When Au2Ga2In (P-3m1) is calculated with G₀W₀@r²SCAN, the excited-electron lifetime at 2 eV from one-shot GW is 11.7 fs, the electron λ_inel (2 eV, G₀W₀) is 13.0 nm, the electron λ_inel (5 eV, G₀W₀) is 2.5 nm, the G0W0 quasiparticle lifetime of holes 2 eV below the Fermi level is 10.6 fs and the G0W0 hole inelastic mean free path at 2 eV is 11.1 nm.